LDA run on Nb-Ir-Pd compound Nb₂IrPd, (110) slab, about 8 Å thick finished: near-Fermi-level density of states (DOS, window half-width ≈ 0.2 eV) = 0.920 states/eV per atom